Calculated properties

Calculations on KNiPaTe3 [P21/m] with r²SCAN+rVV10 yield a mean atomic volume of 31.6 Å³ per atom.
With DFT-r2SCAN, we obtain for YMgGa2 [P4/mmm] a Vzz at the Ga nucleus of -7.54 ×10²¹ V/m², a (Vxx − Vyy)/Vzz at the Ga site of 0.99, an absolute value of the nuclear quadrupole coupling constant of gallium of 31.2 MHz and a position of the highest-frequency peak in the gallium NQR spectrum of 17.9 MHz.
With DFT-r2SCAN, we obtain for Pd2Y [Cmcm] a Drude plasma energy ħΩ_p of 4.35 eV, an RMS Fermi velocity of 6.02 ×10⁵ m/s, a bulk resistivity × electron mean free path of 16.3 ×10⁻¹⁶ Ω m², a smallest intraband plasma frequency of 4.02 eV, a Drude plasma energy (maximum over directions) of 4.81 eV and a ρλ along the most favorable axis of 12.5 ×10⁻¹⁶ Ω m².
With r²SCAN+rVV10, we obtain for CuBaPS4 [I-4] a second-order elastic constant C16 of 1.6 GPa.
With r²SCAN+rVV10, we obtain for NpZn2RbBr8 [R-3] a minimum zinc–bromine bond distance d_min of 2.32 Å, a minimum neptunium–bromine bond distance d_min of 2.90 Å and a minimum rubidium–bromine bond distance d_min of 3.82 Å.
With DFT-r2SCAN, we obtain for WLa3O6Cl3 [P63/m] a Pugh's ratio B/G of 1.87, a speed of longitudinal sound waves of 5.15 km/s, a shear-wave speed cs of 2.88 km/s, an average sound speed v_avg of 3.20 km/s, a Debye temp. of 377 K and a minimal lattice thermal conductivity (k_min) of 0.95 W m-1 K-1.
Calculations on Sr2OI2 [Ibam] with r²SCAN+rVV10 yield a shear modulus of 11.6 GPa, a Young's modulus E of 30.9 GPa, a Poisson's ratio of 0.33, a crystal density of 4.73 g/cm3, a bulk modulus B of 28.9 GPa and a universal elastic anisotropy (AU) of 1.8.
Calculations on WNiMg2O6 [R3] with r²SCAN+U yield an incompressibility of 169 GPa.
Calculations on W3Ti3B4 [Amm2] with DFT-r2SCAN yield a lightness (L*) of 78, a color coordinate a* of -1, a b* of 3 and a C* value in CIELAB color space of 4.
Calculations on GdRb3F6 [C2/m] with DFT-r2SCAN yield a DOS effective mass md* of the conduction band of 0.37 m_0, an effective conduction band density of states (300 K) of 5.6e+18 cm^-3, an energy distance to the next-lowest conduction band with the same spin orientation of 0.19 eV, an energy separation to the opposite-spin conduction band minimum of 0.06 eV, an effective mass of a hole (m*h) of 26 m_0 and a hole DOS mass mdh of 21 m_0.
With DFT-r2SCAN, we obtain for SnGaPt6 [I-42m] a second-order elastic constant C11 of 328 GPa, a second-order elastic constant C12 of 159 GPa, a second-order elastic constant C13 of 179 GPa, a second-order elastic constant C33 of 295 GPa, a second-order elastic constant C44 of 79.9 GPa and a second-order elastic constant C66 of 57.9 GPa.
Calculations on CrSc3Na4Se8 [R-3m] with DFT-r2SCAN yield a 3d-projected electron count per Sc site in the occupied bands of 1.6, a 3d-projected electron count per Cr site in the occupied bands of 4.6, an occupied Cr 3d band center relative to the valence band maximum of -2.06 eV, a 4p-projected electron count per Se site in the occupied bands of 4.9 and an occupied Se 4p band center relative to the valence band maximum of -2.20 eV.
With DFT-r2SCAN, we obtain for Nb3In [Cmcm] a Bader volume averaged over Nb sites of 17.9 Å³ and a Bader volume averaged over In sites of 21.2 Å³.
With DFT-r2SCAN, we obtain for Pt2SrSb2 [P4/nmm] a real dielectric function ε1(633 nm) of -3.1 and an imaginary dielectric function ε2(633 nm) of 12.
Calculations on Na2KSbSe4 [I-42m] with r²SCAN+rVV10 yield an E(VB) − E(VB−1) of 0.00 eV.
Calculations on Zn4AuMg [Cmcm] with DFT-r2SCAN yield a lightness (L*) of 91, a color coordinate a* of 2, a b* of -1 and a C* value in CIELAB color space of 2.
With DFT-r2SCAN, we obtain for Au4Ag2Sr3 [C2/m] an optical absorption per unit volume of a small spherical particle in water between 400 and 700 nm of 29 μm²/μm³ and an optical absorption per unit volume of a small spherical particle in water between 700 and 1350 nm of 11 μm²/μm³.
Calculations on Hg2Na3 [P42/mnm] with DFT-r2SCAN yield a crystal density of 5.77 g/cm3. Measurements on Hg2Na3 (P42/mnm) find a density of 5.66 g/cm³ (Hg2Na3 type, X-ray density from lattice parameters).
With r²SCAN shifted to the HSE06 gap + SOC, we obtain for ZrSc2Rb2Te6 [C2/m] a RI (λ = 589 nm, ⊥ ab plane) of 2.94, a refractive index along the b axis at 589 nm of 3.47 and a refractive index along the a axis at 589 nm of 3.50.
With r²SCAN+rVV10, we obtain for CrO3 [C2/c] an average Cr Bader charge of 2.19 e and an average O Bader charge of -0.73 e.
Calculations on Ce2SbO2 [I4/mmm] with DFT-r2SCAN yield an optical absorption per unit volume of a small spherical particle in water between 400 and 700 nm of 18 μm²/μm³ and an optical absorption per unit volume of a small spherical particle in water between 700 and 1350 nm of 9.0 μm²/μm³.
Calculations on K3Na3MnCl8 [R-3m] with r²SCAN+U+rVV10 yield a site-projected magnetic moment of Mn of 4.53 Bohr magnetons.
With DFT-r2SCAN, we obtain for AgCoLa2 [Amm2] a 5d-projected electron count per La site in the occupied bands of 2.4, a band center ε_5d − EF of occupied La states of -1.53 eV, a 4f-projected electron count per La site in the occupied bands of 0.2, a band center ε_4f − EF of occupied La states of -1.24 eV, a 3d-projected electron count per Co site in the occupied bands of 7.8 and a band center ε_3d − EF of occupied Co states of -1.79 eV.
With r²SCAN+U+rVV10, we obtain for IrNiCsBr6 [P312] a 5p-projected electron count per Cs site in the occupied bands of 6.0, an occupied Cs 5p band center relative to the valence band maximum of -7.90 eV, a 3d-projected electron count per Ni site in the occupied bands of 8.3, an occupied Ni 3d band center relative to the valence band maximum of -3.97 eV, a 5d-projected electron count per Ir site in the occupied bands of 7.6 and an occupied Ir 5d band center relative to the valence band maximum of -2.04 eV.